Computed values

Within DFT (PBEsol), IrGe2 [Pnnm] is found to have a bulk resistivity at room temperature of 28.5 μΩ-cm.
Within DFT (r2SCAN), TaCu [Pmmn] is found to have a bulk resistivity at room temperature of 21.2 μΩ-cm.